DFT results

According to r²SCAN + a Boltzmann size-effect model, Ca2Pt2Cd (space group Immm) ((001) top surface, current in that plane and perpendicular to [100], single crystal with fully diffuse surfaces) (remark: not checked against measurements; its bulk resistivity comes from a calculation that missed its lab check) has a 295 K resistivity of a 5 nm-thick film of 18.2 μΩ·cm, a 295 K resistivity of a 10 nm-thick film of 14.8 μΩ·cm and a 295 K resistivity of a 20 nm-thick film of 12.8 μΩ·cm.
At the PBEsol ΔSCF on r²SCAN geometries level, the Hf_Zr-Hf_Zr associate in monoclinic zirconia (space group P2_1/c, monoclinic) (charge 0, atom: Hf with 7 O at 2.04 to 2.25 Å, part of the defect) (remark: such values missed their lab check, which had only other elements; the frozen core may make Hf's shifts 10 to 20% too large) shows a ΔE_B(Hf 4f) relative to Hf_Zr (q = 0) of 0.00 eV.
According to r²SCAN+rVV10//rev-vdW-DF2, Si-terminated Mo3Si(110) with 5.9 F per nm² preadsorbed plus a further adsorbed F atom (A = 1.35 nm²) (remark: the same calculation in rev-vdW-DF2 missed its lab check on clean surfaces) has a chemisorption or physisorption energy (negative if bound) of -4.35 eV and a change in E_ads with respect to the pristine surface (positive = less strongly bound) of 0.57 eV.
At the r²SCAN with HSE06 band edges + a hydrogenic model with r²SCAN's band mass level, the point defect Sn_Ga in ordered Ga0.875Al0.125As (space group F-43m, cubic) (ordered alloy, Wyckoff position 4a, coordinated by 4 As at an average distance of 2.46 Å) (remark: spin-orbit coupling matters here, and is left out; this method missed its lab check) shows a (+/0) donor level above the valence band of 1.48 eV and a (+/0) donor level below the conduction band of 0.01 eV.
At the DFT (r2SCAN) level, an O atom (bonded to 1 In and 2 Ga; 2.96 Å from the defect) at an O vacancy holding two H (charge +2; as one H on metal and a hydroxyl; the missing O was bonded to 1 In and 2 Ga; nearest metals Ga at 1.9 Å, In at 1.9 Å, Ga at 3.1 Å, Ga at 3.2 Å and Ga at 3.6 Å) in amorphous In-Ga-Zn oxide (In:Ga:Zn = 2:3:1) (remark: such values missed their lab check; a learned potential made the glass; includes a lasting rearrangement of the glass) shows a C_Q(¹⁷O) of 5.73 MHz and an asymmetry η_Q of the quadrupole coupling tensor of 0.16.
According to PBEsol on HSE06 geometries, Mo on Si's site in 4H-SiC (space group P63mc) (4H polytype, charge -1, spin 3/2, on the quasi-cubic site of Si, about Cs symmetry, nucleus: Si with 4 C at 1.83 to 1.89 Å, 3.12 Å from the atom with the most spin, mean of 2 alike) has a Voronoi spin population of the atom of 0.039 electrons.
At the HISS level, the H_i-Si_N associate in beta-silicon nitride (space group P6_3/m, hexagonal) (N site with Si coordination number 3 and average bond distance 1.74 Å, supercell moment 1 μB for charge -1, 0 μB for charge -2, metastable atomic arrangement for charge -2) (remark: one charge is never the lowest (negative U); the pair isn't bound at some charges; such values missed their lab check) shows a Franck–Condon energy E_FC in final charge state -1, from the ground-state geometry of initial charge state -2 of 1.12 eV, a S_HR in charge state -1, from the geometry of charge state -2 of 28, an effective phonon energy at charge -1, -1/-2 configuration coordinate of 35 meV, a Franck–Condon energy E_FC in final charge state -2, from the ground-state geometry of initial charge state -1 of 1.12 eV, a S_HR in charge state -2, from the geometry of charge state -1 of 26 and an effective phonon energy at charge -2, -1/-2 configuration coordinate of 37 meV.
At the r²SCAN+rVV10//rev-vdW-DF2 level, MoOF4* → MoOF3* + F* on Mo(110) precovered with 7.1 CH3/nm² (A = 1.12 nm²) (remark: the same calculation in rev-vdW-DF2 missed its lab check on clean surfaces' barriers; the barrier may be too high, as the path starts above the reactants' lowest state; the layer rearranges into a higher form than its reference, and a lower one may exist; any barrier to entering the layer is left out) shows an E_a,app (from the gas-phase reactant) of -2.08 eV.
According to HSE06//r²SCAN+rVV10, Si(100) 2×1 with both atoms of every dimer bearing one Br, and F in place of 3.4 Br per nm² (cell area 1.18 nm²) (remark: r2SCAN+rVV10 missed its lab check on level shifts) has a shift of the vacuum level from the unmodified surface, relative to the potential deep in the slab of 0.33 eV.
According to optB86b-vdW, PtSSe (Se-Pt-S from the top) on HfS2 in the AbC BcA stacking (stacking written from the bottom layer up, anion sites capitalized, lattice mismatch fully accommodated by strain) (remark: not checked against measurements) has a potential step (top vacuum minus bottom vacuum) of 676.0 mV, an interlayer shear mode (SM) frequency for rigid layers of 12.3 cm^-1 and an interlayer breathing mode of rigid layers of 29.1 cm^-1.
At the DFT-PBEsol level, the band of the Hf-N stretch of N bonded to two C and Hf (one mode per cell) at the reacting site after the step Hf(NEtMe)4 → Hf(NEtMe)3* + NEtMe* on bare Ge(100), with buckled dimers (p(2×2)) (1.3 nm² cell) (remark: another conformer than in r2SCAN+rVV10; the product may have lower forms) shows an average length of the bonds undergoing the stretching vibration of 2.026 Å.
According to hybrid DFT (HSE06), the point defect Ar_i in cubic boron phosphide has a minimum Ar–B interatomic distance in charge state +1 of 1.80 Å and a minimum Ar–B interatomic distance in charge state 0 of 1.90 Å.
At the HSE06 on r²SCAN+rVV10 geometries level, a free-standing (100) slab of polar orthorhombic (Pca21) HfO2 with 6 cation layers (polar axis ∥ c, double-sided HF adsorption at 1 per 25 Å² per face) (remark: not checked against measurements; the bare film is only metastable) shows an E_ads per HF on the clean slab (negative if exothermic) of -2.217 eV.
At the HSE06-D3(BJ)//r²SCAN+rVV10 level, the etch step (*O)SiF3 + HF(g) → *OH + SiF4(g) (HF breaking the last Si-O back bond; once the site has reacted with 2 HF) on a-SiO2 (4.1 F/nm²) (initial d(Si-F) = 1.56, 1.57, 1.57 Å and d(Si-O) = 1.60 Å at the reacting Si, 1.60 Å bond broken, cell area 1.45 nm²) (remark: one edge is a state of the slab's back; one patch of a glass that a learned potential made; one site of one small amorphous model; the surface is metastable, as it has a lower form) shows a lowest unoccupied orbital energy ε_LUMO of the slab relative to E_vac (post-step, any volatile product removed) of -1.82 eV.
According to rev-vdW-DF2, solid Cu(C14H28N3OS)2 (C14H28N3OS has SMILES CC(C)N(C(=O)N=C([S-])N(C(C)C)C(C)C)C(C)C) (molecular solid, P-1, 1 f.u. per primitive cell) (remark: this method missed its lab check on differences between like compounds) has a ΔE_ZPE (gas minus crystal) of -3.6 kJ/mol.
At the RPBE//rev-vdW-DF2 level, CH3CHCH on Al-terminated ZrAl3(110) with the ZrAl₃-type (D0₂₃) structure (remark: the same calculation in rev-vdW-DF2 missed its lab check) shows a formation energy relative to CH4(g) and H2(g) of 3.01 eV.
According to DFT (r2SCAN), an O atom (bonded to 1 In and 2 Zn; 3.91 Å from the defect) at an O vacancy holding one H (charge -1; as H on metal; the missing O was bonded to 1 In, 1 Ga and 1 Zn; nearest metals Ga at 1.5 Å, Zn at 1.9 Å, In at 2.0 Å, Zn at 3.4 Å and Zn at 3.7 Å) in a-InGaZnO (In:Ga:Zn = 2:1:2) (remark: not checked against measurements; a learned potential made the glass; it may ionize in a larger cell; metals trap two of the electrons, and in HSE06 such forms are almost never as stable as charge +1; without the cell's charged background, about 0.2 eV higher per unit of positive charge; with the core hole its sign may differ) has an initial-state O 1s binding energy relative to the average for oxygen in the defect-free film of -0.43 eV and an initial-state O 1s core-level binding energy shift relative to the same atom in the defect-free structure of 0.01 eV.
At the LAK with a full core hole on r²SCAN geometries level, an O atom (neighbours Ga at 1.89 Å (which has 4 O), Ga at 1.93 Å (4 O), Ga at 1.98 Å (4 O); 2.02 Å from the defect) at an O vacancy (charge +2; the missing O was bonded to 3 Ga; nearest metals Ga at 2.3 Å, Ga at 2.3 Å, Ga at 2.5 Å, Ga at 3.1 Å and Ga at 3.1 Å) in Ga2O3 in the amorphous phase (remark: such values missed their lab check; a learned potential made the glass) shows an O K-edge absorption onset shift relative to the same atom without the defect of 0.43 eV and an E_centroid(with defect) − E_centroid(without defect) for the same atom's O K-edge absorption of -0.48 eV.
At the DFT (r2SCAN) level, SiGe (F-43m) with O replacing 1.56% of the Ge atoms (3.7×10²⁰ cm⁻³) (ordered alloy, periodic array of neutral dopants, at the undoped r2SCAN lattice, site symmetry mm2, no spin-orbit coupling) (remark: not checked against measurements; other states lie between the host-like edges) shows a theoretical change in E_g with doping (host-like valence edge to host-like conduction edge) of 0.026 eV.
According to DFT (r2SCAN), an In atom (neighbours O at 2.09, 2.16, 2.18, 2.21 and 2.29 Å; H at 1.92 Å; nearest metal In at 3.15 Å; 1.92 Å from the defect) at an O vacancy holding two H (charge +2; as one H on metal and a hydroxyl; the missing O was bonded to 3 In and 1 Ga; nearest metals In at 2.1 Å, Ga at 2.2 Å, In at 2.2 Å, In at 2.5 Å and In at 3.4 Å) in non-crystalline In-Ga oxide of metal composition In:Ga = 3:1 (remark: such values missed their lab check, which had only other elements; a learned potential made the glass) has a ¹¹⁵In NQCC (C_Q) of 131 MHz and an asymmetry η_Q of the quadrupole coupling tensor of 0.56.
According to B3LYP-D4/C-PCM, the fifth transition state in the aqueous cleavage of the Si-N bond of SiF2-NH in the ring SiF2NH(SiH2NH)2 (a cluster model of silicon nitride) by water (helped by H3PO4) (3 further explicit waters, etchant at 1 mol/L, associative path; at this point: Si-O breaks and 3 H transfers) has a r(Si–N_leaving) of 1.882 Å and a magnitude of the imaginary wavenumber of 51 cm^-1.
According to ωB97M-V//ωB97X-D3(BJ), the reactant complex of the gas-phase protolysis Ta((CH3)3CN)(N(CH3)2)3 + (CH3)3CNH2 → Ta((CH3)3CNH)((CH3)3CN)(N(CH3)2)2 + HN(CH3)2 (singlet) (remark: not checked against measurements) has a H − H(separated reactants) at 298 K of -41.0 kJ/mol.
At the DFT-PBEsol level, the band of the skeletal bend at W bonded to five F and O (mixed with the Ru-F stretch of F bonded to Ru and W; one mode per cell) at the reacting site after the step WF6 → WF5* + F* on Ru(0001) with a (2×2) O adlayer at quarter-monolayer coverage in hcp hollows (simulation cell of 1.0 nm²) (remark: such values missed their lab check in r2SCAN+rVV10; the product may have lower forms) shows a harmonic wavenumber of 344 cm^-1.
According to transition-state theory on HSE06-D3(BJ)//r²SCAN+rVV10 with a ωB97M-V cluster correction, the etch step (*Ge)2SiCl2 + H(g) → (*Ge)SiHCl2 + *Ge• (H• breaking the Si-Ge back bond, from the Si side; once the site has reacted with 1 Cl2) on Si0.5Ge0.5(100)-(2×1), with one Cl on each dimer atom (at a site with one Si that starts bonded to Cl at 2.03, Cl at 2.09, Ge at 2.37 and Ge at 2.43 Å, whose 2.43 Å bond breaks, 1.22 nm² cell) (remark: r2SCAN+rVV10 missed its lab check on barriers; a lower path may exist; for an etchant aimed at that atom, though a free one may go elsewhere; includes the strain of a crowded layer; one random arrangement of the alloy; semilocal DFT tends to lower or remove radicals' barriers; the saddle may be that of another motion) has a log10 of the rate of passage through the TS in s⁻¹ per free site from the gas-phase reactant at 1 Torr and 25 °C of 2.4, a log10 of the rate of passage through the TS in s⁻¹ per free site from the gas-phase reactant at 1 Torr and 250 °C of 3.6 and a log10 of the rate of passage through the TS in s⁻¹ per free site from the gas-phase reactant at 1 Torr and 600 °C of 4.2.
At the rev-vdW-DF2//r²SCAN+rVV10 level, the removal of one surface atom as SrCl2(g) on hydroxylated, reconstructed tetragonal SrTiO3(001) with a SrO termination, twofold Sr-bridging OH and lattice OH, following replacement of 6.6 OH per nm² by Cl (cell area 1.21 nm²) (remark: not checked against measurements; a rebuilt layer, which a real surface needn't reach; an upper bound) shows a removal energy at the easiest site found, with any ligands taken from the surface of 3.57 eV.
At the rev-vdW-DF2 level, SiHI2 adsorbed on the Ni/Si-terminated (111) surface of NiSi precovered with 0.6 iPr-dad per nm² (1.54 nm² cell, iPr-dad: 1,4-diisopropyl-1,4-diazabutadiene) shows a nearest-neighbour distance from adsorbate Si to surface Si of 2.35 Å, a longest I–Si bond in the adsorbed species of 2.50 Å and a d_Si–H of the adsorbed species of 1.50 Å.
At the DFT (LDA) level, tetragonal (P42/nmc) ZrO2 with Al on 3.12% of the cation sites and V on 3.12% of the cation sites (stress-free, one quasi-random Zr30AlVO64 cell) (remark: not checked against measurements) shows a shortest pseudocubic lattice parameter of 5.020 Å, an intermediate edge length of the pseudocubic cell of 5.034 Å and a pseudocubic long-axis length of 5.098 Å.
According to PBEsol + non-self-consistent spin-orbit coupling on rescaled r²SCAN geometries, a free-standing [010] NW (diameter 1.36 nm) of palladium monosilicide (space group Pnma, orthorhombic) (34 atoms/cell, cell formula Pd17Si17, 300 K, I ∥ wire axis) (remark: not checked against measurements) has a Sharvin conductance at a Fermi-level offset of -0.2 eV of 7.97 G₀, a Sharvin conductance at a Fermi-level offset of -0.1 eV of 7.89 G₀, a Sharvin conductance at a Fermi-level offset of +0.1 eV of 6.73 G₀ and a Sharvin conductance at a Fermi-level offset of +0.2 eV of 7.22 G₀.
At the r²SCAN+rVV10 level, a shorted metal-ferroelectric-metal structure of Pca2_1 HfO2(001) with Ti-terminated TiN(111) as top and bottom electrodes (8 cation planes thick, rock-salt TiN strained to fit the film, abrupt single-domain model, polarization counted from cubic fluorite, with 1/2 O added and 1/2 H added for each outermost cation at its top interface, polarized toward the top interface) (remark: not checked against measurements; includes any change in the interface's reconstruction) shows a ΔE_OH relative to the stoichiometric interface, O2 and H2 references at 0 K, uncorrected of -6.62 eV per OH added.
At the hybrid DFT (HSE06) level, a substitutional fluorine impurity (F_O) in an amorphous oxide of In and Ga in the atomic ratio 1:5 (remark: a learned potential made the glass; not checked against measurements) shows a standard deviation over sites of the Fermi level, counted upwards from the conduction band minimum, at which the ion takes two electrons and parts into a neutral O vacancy and a distant ion (charge +1) of 0.22 eV.
At the PBEsol on HSE06 geometries level, the O_N-B_Al associate in wurtzite aluminum nitride (space group P6_3mc, hexagonal) (charge 0, spin 1/2, about Cs symmetry, nucleus: Al with 4 N at 1.88 to 1.93 Å and 1 B at 2.46 Å, 2.46 Å from the atom with the most spin, mean of 2 alike) (remark: the isotropic part lacks core polarization) shows an isotropic ²⁷Al HFCC of -1.74 MHz and an axial part b of the aluminum-27 hyperfine interaction (A∥ = A_iso + 2b) of 5.64 MHz.
At the DD-PBE0 on HSE06 geometries level, Cu on Hf's site in HfSiO4 (space group I41/amd) (charge -1, spin 1, about C2v symmetry, nucleus: Si with 4 O at 1.61 to 1.63 Å, 2.67 Å from the atom with the most spin) (remark: the isotropic part lacks core polarization) shows a ²⁹Si a_iso of 10.7 MHz and an axial spin-dipolar term b of the ²⁹Si A-tensor (A∥ = a_iso + 2b) of 0.66 MHz.